formula & space group & system & method & remark & result & lab value \\
\hline
MgHg3SeTe3 & R3m & at the lattice parameters of CdHg3SeTe3 & optB88-vdW & - & calculated electronic band gap 0.0 eV & - \\
MnS2 (manganese disulphide) & R-3m & - & DFT-r2SCAN & - & maximum spin magnetic moment on a single atom 3.160 μB & MnS2 (pyrite, Pa-3): ordered moment = 5 μB (for Mn) \\
B3P2Sb & P3m1 & under biaxial strain of -0.75% in the (0001) plane & DFT-PBEsol & - & average volume per atom 13 Å³ per atom & - \\
SrAuZn2Ga & I4mm & - & MACE-MPA-0 (machine-learned potential) & - & modulus of rigidity (Hill average) 18.62 GPa; Young's modulus (Voigt–Reuss–Hill average) 49.99 GPa; C11 80.16 GPa; C12 27.73 GPa; C13 48.18 GPa; C33 68.83 GPa & - \\
K2NaLiSSe & Pmm2 & under biaxial strain of -1% in the (100) plane & PET-MAD-S 1.6+D3(BJ) (machine-learned potential) & - & ΔE vs. the undeformed cell 0.917 meV atom⁻¹; half-trace of the in-plane stress tensor (compression negative) -0.612 GPa & - \\
Ba3Mn2O5 & Immm & - & CHGNet 0.3.0 (machine-learned potential) & not the ground state; doubtful: it relaxed to a cell whose proportions differ from the given one's by over 8% & modulus of rigidity (Hill average) 27.63 GPa; Young's modulus (Voigt–Reuss–Hill average) 73.00 GPa; Poisson's ratio (Voigt–Reuss–Hill average) 0.321; polycrystalline longitudinal sound velocity 4.337 km s⁻¹; transverse elastic wave velocity in the polycrystal 2.227 km s⁻¹; Debye characteristic temperature from elastic data 283.7 K & - \\
Zr4RuCu & Cmmm & -1% biaxial strain in the (100) plane & HISS & - & calculated electronic band gap 0.0 eV & - \\
α-titanium & - & -1% strain applied along the [0001] axis & DFT (LDA) & - & N(E) within ~0.2 eV of E_F 1.135 states/eV per atom; average electron speed at the Fermi level 2.689 10⁵ m/s; ΔE vs. the undeformed cell 0.624 meV atom⁻¹; uniaxial stress (+ tensile, − compressive) -1.485 GPa & - \\
CaZnF5 & C2/c & - & PET-MAD-S 1.6 (machine-learned potential) & - & bulk modulus B 73 GPa & - \\
Ag2AsS3 & Imm2 & under biaxial strain of -3% in the (100) plane & DFT-PBEsol & doubtful & ΔE vs. the undeformed cell 10.61 meV atom⁻¹ & - \\
As2S5 (diarsenic pentasulfide) & Fdd2 & - & r2SCAN0 & - & calculated electronic band gap 3.9 eV & As2S5 (amorphous): optical gap = 2.2 eV (optical absorption edge) \\
VAu3 & I4/mmm & - & SevenNet-l3i5 (machine-learned potential) & not the ground state; doubtful: it relaxed to a cell whose proportions differ from the given one's by over 8% & average volume per atom 17 Å³ per atom & - \\